* ordered In0.6Al0.4P in #44: GFN1-xTB (tight binding) elastic-constant Debye temperature TD 321.6 K
* ordered InP0.5As0.5 in #156: r2SCAN meta-GGA elastic-constant Debye temperature TD 273.0 K